* gas-phase dissociative ionization e⁻ + TiH(vinyl)3 → Ti(vinyl)3 + H⁺ + 2 e⁻: PBE0-D3(BJ)//ωB97X-D3(BJ) (remark: not checked against measurements) thermochemical threshold at 0 K 16.02 eV
* gas-phase dissociative electron attachment e⁻ + ScEt2(NH2) → ScEt(NH2)⁻ + C2H5: CCSD(T)//ωB97X-D3(BJ) (remark: not checked against measurements) thermochemical threshold at 0 K 2.06 eV
* gas-phase ion-pair formation e⁻ + Ru(CO)4(py) → Ru(CO)3(py)⁻ + CO⁺ + e⁻, py: pyridine: PBE0-D3(BJ)//ωB97X-D3(BJ) (remark: not checked against measurements) thermochemical threshold at 0 K 14.11 eV
* gas-phase dissociative ionization e⁻ + V(NMe2)4 → V(NMe2)3 + NMe2⁺ (rearranged) + 2 e⁻: PBE0-D3(BJ)//ωB97X-D3(BJ) (remark: not checked against measurements) thermochemical threshold at 0 K 8.77 eV
* the gas-phase ion-pair formation e⁻ + Mo(CO)5(NMe3) → Mo(CO)4(NMe3)⁻ + CO⁺ + e⁻: PBE0-D3(BJ)//ωB97X-D3(BJ) (remark: not checked against measurements) thermochemical threshold at 0 K 14.41 eV
* the gas-phase dissociative ionization e⁻ + CrO2(OiPr)2 → CrO2(OiPr) + OiPr⁺ (rearranged) + 2 e⁻: B2GP-PLYP-D3(BJ)//ωB97X-D3(BJ) (remark: not checked against measurements; the double hybrid and the other functionals disagree; spin-contaminated) thermochemical threshold at 0 K 11.58 eV
* polar dissociation of an isolated IrF(CO)3 molecule to Ir(CO)3⁺ and F⁻ by electron impact: CCSD(T)//ωB97X-D3(BJ) (remark: not checked against measurements) thermochemical threshold at 0 K 8.98 eV
* gas-phase dissociative electron attachment e⁻ + SiCl3(hfac) → SiCl2(hfac)⁻ + Cl, hfac: hexafluoroacetylacetonato: PBE0-D3(BJ)//ωB97X-D3(BJ) (remark: not checked against measurements) thermochemical threshold at 0 K 0.20 eV
* gas-phase dissociative ionization e⁻ + VH(OEt)3 → V(OEt)3 + H⁺ + 2 e⁻: r²SCAN-D4//ωB97X-D3(BJ) (remark: not checked against measurements) thermochemical threshold at 0 K 16.00 eV
* gas-phase ion-pair formation e⁻ + Y(NEtMe)2(OH) → Y(NEtMe)(OH)⁻ + NEtMe⁺ (rearranged) + e⁻: PBE0-D3(BJ)//ωB97X-D3(BJ) (remark: not checked against measurements) thermochemical threshold at 0 K 7.98 eV
* gas-phase dissociative electron attachment e⁻ + YH(NEtMe)2 → Y(NEtMe)2⁻ + H: PBE0-D3(BJ)//ωB97X-D3(BJ) (remark: not checked against measurements) thermochemical threshold at 0 K 2.31 eV
* gas-phase ion-pair formation e⁻ + SiCl3(hmds) → SiCl2(hmds)⁺ (rearranged) + Cl⁻ + e⁻, hmds: bis(trimethylsilyl)amido: r²SCAN-D4//ωB97X-D3(BJ) (remark: not checked against measurements) thermochemical threshold at 0 K 6.53 eV